First-principles data

intermediate in the aqueous cleavage of the Mo-N bond of MoO2(OH)-NHMoO2OH (a cluster model of the oxidised surface of a nitride of Mo) by HF2⁻, 3 further explicit waters, etchant at 1 mol/L, a path on which the metal first binds the new group; at this point: with the bond whole and a new group other than water on the metal by ωB97M-V/SMD//B3LYP-D4 => Wiberg bond order between the central Mo and the leaving N 0.40, IAO atomic charge at the Mo centre 1.90 e, IAO partial charge of the leaving nitrogen atom -0.95 e, Mo-F Wiberg bond order (new bond) 0.40